(0001)-oriented wurtzite Al₀.₆₇Sc₀.₃₃N between shorted (111)-oriented aluminum electrodes, 8 cation planes thick, ordered alloy with zigzag chains of the rarer cation, fcc Al strained to fit the film, abrupt single-domain model, polarized from bottom to top, with one N vacancy in the layer of cation plane 5 from the bottom, one per 55 Å², neutral cell, planes counted from the interface that the polarization points away from / r2SCAN+rVV10 (remark: not checked against measurements; an electrode reconstructed) / defect-induced band shift relative to the Fermi level in cation plane 1: -0.13 eV / defect-induced band shift relative to the Fermi level in cation plane 2: -0.29 eV / defect-induced band shift relative to the Fermi level in cation plane 3: -0.49 eV / defect-induced band shift relative to the Fermi level in cation plane 4: -0.69 eV / defect-induced band shift relative to the Fermi level in cation plane 5: -0.92 eV / defect-induced band shift relative to the Fermi level in cation plane 6: -0.53 eV
a shorted capacitor of polar (Pca21) HfO2 (001) between O-ended RuO2(100) electrodes, 8 cation planes thick, rutile RuO2 strained to fit the film, abrupt single-domain model, polarization counted from cubic fluorite, polarized from bottom to top, with one O moved from the film's outermost layer into the electrode at the top interface, one per 79 Å², neutral cell, planes counted from the interface that the polarization points away from / r2SCAN+rVV10 (remark: not checked against measurements; an electrode reconstructed) / defect-induced band shift relative to the Fermi level in cation plane 1: -0.04 eV / defect-induced band shift relative to the Fermi level in cation plane 2: -0.07 eV / defect-induced band shift relative to the Fermi level in cation plane 3: -0.09 eV / defect-induced band shift relative to the Fermi level in cation plane 4: -0.13 eV / defect-induced band shift relative to the Fermi level in cation plane 5: -0.18 eV / defect-induced band shift relative to the Fermi level in cation plane 6: -0.25 eV
(0001)-oriented wurtzite Al₀.₆₇Sc₀.₃₃N between shorted (110)-oriented molybdenum electrodes, 8 cation planes thick, ordered alloy with zigzag chains of the rarer cation, bcc Mo strained to fit the film, abrupt single-domain model, polarized from bottom to top, with one N moved from the film's outermost layer into the electrode at the bottom interface, one per 83 Å², neutral cell, planes counted from the interface that the polarization points away from / r2SCAN+rVV10 (remark: not checked against measurements) / defect-induced band shift relative to the Fermi level in cation plane 1: -0.04 eV / defect-induced band shift relative to the Fermi level in cation plane 2: 0.03 eV / defect-induced band shift relative to the Fermi level in cation plane 3: 0.06 eV / defect-induced band shift relative to the Fermi level in cation plane 4: 0.05 eV / defect-induced band shift relative to the Fermi level in cation plane 5: 0.03 eV / defect-induced band shift relative to the Fermi level in cation plane 6: 0.02 eV